DFT results

compound; symmetry; theory; remark; mixing energy relative to Mg2Pt2Ga and Mg2Au2Ga in the Immm structure [meV/atom]
Mg2PtAuGa; C2/c; HSEsol; doubtful; -10.61